DFT results

* InNaRb2H6 (Fm-3m): r2SCAN shifted to the HSE06 gap 589 nm absorption coefficient due to k-conserving transitions 0.00 per μm, ideal solar conversion efficiency of a 0.5 micron thick PV cell without phonon-assisted absorption 0.6 %
* Tl2CuRhF6 (Fm-3m): r2SCAN shifted to the HSE06 gap 589 nm absorption coefficient due to k-conserving transitions 46 per μm, ideal solar conversion efficiency of a 0.5 micron thick PV cell without phonon-assisted absorption 21.9 %
* IrSbTe (P2_13): r2SCAN shifted to the HSE06 gap 589 nm absorption coefficient due to k-conserving transitions 12 per μm, ideal solar conversion efficiency of a 0.5 micron thick PV cell without phonon-assisted absorption 21.5 %
* B1 calcium polonide: r2SCAN shifted to the HSE06 gap + SOC 589 nm absorption coefficient due to k-conserving transitions 2.5 per μm, ideal solar conversion efficiency of a 0.5 micron thick PV cell without phonon-assisted absorption 16.8 %
* U2BaN4 (Fd-3m): r2SCAN shifted to the HSE06 gap 589 nm absorption coefficient due to k-conserving transitions 0.00 per μm, ideal solar conversion efficiency of a 0.5 micron thick PV cell without phonon-assisted absorption 12.2 %
* Pb3P2S8 (P2_13): r2SCAN shifted to the HSE06 gap + SOC 589 nm absorption coefficient due to k-conserving transitions 0.00 per μm, ideal solar conversion efficiency of a 0.5 micron thick PV cell without phonon-assisted absorption 9.9 %
* pyrite-type OsS2 (Pa-3): r2SCAN shifted to the HSE06 gap 589 nm absorption coefficient due to k-conserving transitions 1.3 per μm, ideal solar conversion efficiency of a 0.5 micron thick PV cell without phonon-assisted absorption 10.2 %
* type-I clathrate Si (Pm-3n): r2SCAN shifted to the HSE06 gap 589 nm absorption coefficient due to k-conserving transitions 0.0074 per μm, ideal solar conversion efficiency of a 0.5 micron thick PV cell without phonon-assisted absorption 9.5 %
* RhGdLiSb (F-43m): r2SCAN shifted to the HSE06 gap 589 nm absorption coefficient due to k-conserving transitions 33 per μm, ideal solar conversion efficiency of a 0.5 micron thick PV cell without phonon-assisted absorption 24.1 %
* RuCsBr6 (F-43m): r2SCAN+rVV10 shifted to the HSE06 gap 589 nm absorption coefficient due to k-conserving transitions 31 per μm, ideal solar conversion efficiency of a 0.5 micron thick PV cell without phonon-assisted absorption 25.4 %
* SnHgSrBa (F-43m): r2SCAN shifted to the HSE06 gap 589 nm absorption coefficient due to k-conserving transitions 64 per μm, ideal solar conversion efficiency of a 0.5 micron thick PV cell without phonon-assisted absorption 8.2 %
* GaAuZr (F-43m): r2SCAN shifted to the HSE06 gap 589 nm absorption coefficient due to k-conserving transitions 36 per μm, ideal solar conversion efficiency of a 0.5 micron thick PV cell without phonon-assisted absorption 26.7 %
* LaNiBi (F-43m): r2SCAN shifted to the HSE06 gap + SOC 589 nm absorption coefficient due to k-conserving transitions 54 per μm, ideal solar conversion efficiency of a 0.5 micron thick PV cell without phonon-assisted absorption 6.1 %
* ZrRb2At6 (Fm-3m): r2SCAN+rVV10 shifted to the HSE06 gap 589 nm absorption coefficient due to k-conserving transitions 0.079 per μm, ideal solar conversion efficiency of a 0.5 micron thick PV cell without phonon-assisted absorption 17.5 %
* GaMo4Se4S4 (F-43m): r2SCAN shifted to the HSE06 gap 589 nm absorption coefficient due to k-conserving transitions 5.9 per μm, ideal solar conversion efficiency of a 0.5 micron thick PV cell without phonon-assisted absorption 21.1 %
* Ca6ThTe8 (Fm-3m): r2SCAN shifted to the HSE06 gap + SOC 589 nm absorption coefficient due to k-conserving transitions 0.25 per μm, ideal solar conversion efficiency of a 0.5 micron thick PV cell without phonon-assisted absorption 12.8 %
* cubic tripotassium antimonide (Fm-3m): r2SCAN+rVV10 shifted to the HSE06 gap 589 nm absorption coefficient due to k-conserving transitions 6.9 per μm, ideal solar conversion efficiency of a 0.5 micron thick PV cell without phonon-assisted absorption 30.8 %
* TiMnIrGe (F-43m): r2SCAN shifted to the HSE06 gap 589 nm absorption coefficient due to k-conserving transitions 4.1 per μm, ideal solar conversion efficiency of a 0.5 micron thick PV cell without phonon-assisted absorption 12.0 %
* Be5Pt (F-43m): r2SCAN shifted to the HSE06 gap 589 nm absorption coefficient due to k-conserving transitions 36 per μm, ideal solar conversion efficiency of a 0.5 micron thick PV cell without phonon-assisted absorption 3.7 %
* Au3Y3Sb4 (I-43d): r2SCAN shifted to the HSE06 gap 589 nm absorption coefficient due to k-conserving transitions 74 per μm, ideal solar conversion efficiency of a 0.5 micron thick PV cell without phonon-assisted absorption 24.2 %
* Ba3AsCl3 (Pm-3m): r2SCAN+rVV10 shifted to the HSE06 gap 589 nm absorption coefficient due to k-conserving transitions 10 per μm, ideal solar conversion efficiency of a 0.5 micron thick PV cell without phonon-assisted absorption 29.9 %
* Cr4Mn3CeO12 (Im-3): r2SCAN+U shifted to the HSE06 gap 589 nm absorption coefficient due to k-conserving transitions 0.00 per μm, ideal solar conversion efficiency of a 0.5 micron thick PV cell without phonon-assisted absorption 2.1 %
* Rb2CeNpS6 (Fm-3m): r2SCAN+rVV10 shifted to the HSE06 gap 589 nm absorption coefficient due to k-conserving transitions 17 per μm, ideal solar conversion efficiency of a 0.5 micron thick PV cell without phonon-assisted absorption 25.4 %
* cubic perovskite HgCsF3: r2SCAN shifted to the HSE06 gap 589 nm absorption coefficient due to k-conserving transitions 0.00 per μm, ideal solar conversion efficiency of a 0.5 micron thick PV cell without phonon-assisted absorption 0.0 %
* In8PtO8 (Fm-3m): r2SCAN shifted to the HSE06 gap 589 nm absorption coefficient due to k-conserving transitions 4.8 per μm, ideal solar conversion efficiency of a 0.5 micron thick PV cell without phonon-assisted absorption 26.7 %
* K2FrSb (Fm-3m): r2SCAN+rVV10 shifted to the HSE06 gap 589 nm absorption coefficient due to k-conserving transitions 14 per μm, ideal solar conversion efficiency of a 0.5 micron thick PV cell without phonon-assisted absorption 31.1 %
* ZnBi2S4 (Fd-3m): r2SCAN+rVV10 shifted to the HSE06 gap 589 nm absorption coefficient due to k-conserving transitions 0.0096 per μm, ideal solar conversion efficiency of a 0.5 micron thick PV cell without phonon-assisted absorption 5.7 %
* Cs2PtI6 (Fm-3m): r2SCAN+rVV10 shifted to the HSE06 gap 589 nm absorption coefficient due to k-conserving transitions 10 per μm, ideal solar conversion efficiency of a 0.5 micron thick PV cell without phonon-assisted absorption 15.0 %
* UThCs2S6 (Fm-3m): r2SCAN shifted to the HSE06 gap + SOC 589 nm absorption coefficient due to k-conserving transitions 11 per μm, ideal solar conversion efficiency of a 0.5 micron thick PV cell without phonon-assisted absorption 23.7 %
* SnMnBa2O6 (Fm-3m): r2SCAN+U shifted to the HSE06 gap 589 nm absorption coefficient due to k-conserving transitions 0.11 per μm, ideal solar conversion efficiency of a 0.5 micron thick PV cell without phonon-assisted absorption 9.2 %
* ordered Cs0.875Na0.125Si (Pa-3): r2SCAN shifted to the HSE06 gap 589 nm absorption coefficient due to k-conserving transitions 0.00 per μm, ideal solar conversion efficiency of a 0.5 micron thick PV cell without phonon-assisted absorption 16.8 %
* BiAuCaBa (F-43m): r2SCAN+rVV10 shifted to the HSE06 gap 589 nm absorption coefficient due to k-conserving transitions 46 per μm, ideal solar conversion efficiency of a 0.5 micron thick PV cell without phonon-assisted absorption 15.1 %